Computed values

1. nickel(II) telluride (space group R-3m), cell and coordinates from the r²SCAN meta-GGA: LAK (remark: without dispersion, so weakly bound layers or chains may lie too far apart) product of bulk resistivity and electron mean free path for current along a, with constant mean free path 10.1 ×10⁻¹⁶ Ω m², ρ₀λ product along c (constant mean free path approximation) 17.0 ×10⁻¹⁶ Ω m², ratio λ/⟨σ⟩ of mean free path to direction-averaged conductivity (constant λ) 11.7 ×10⁻¹⁶ Ω m²